Calculated properties

With r2SCAN+rVV10, we obtain for C10H16O5 [No. 2] an effective electron mass at 13° to the a direction of 2.8 m₀, an effective mass of electrons at an angle of 13° to the crystallographic b axis of 6.9 m₀ and an out-of-plane (⊥ ab) electron effective mass m* of 24 m₀.